r2SCAN meta-GGA run on Ba3Ta2N5F2 (I4/mmm) finished: plasma energy = 2.16 eV, root mean square (RMS) electron velocity on the Fermi surface = 3.98 ×10⁵ m/s, ρ_0 × λ = 46.5 ×10⁻¹⁶ Ω m², lowest Drude plasma frequency = 0.06 eV, highest plasma frequency ω_p in any direction = 2.64 eV, ρλ product along the best axis = 31.0 ×10⁻¹⁶ Ω m²